Calculated properties

[RPBE] S at the (210)[001] Σ5 STGB of bcc W, solute coverage 1.11 atoms/nm² (remark: the same calculation in r2SCAN missed its lab check): ΔE_seg of the lowest-energy segregation site vs. the most stable bulk W site (negative = favourable) = -3.12 eV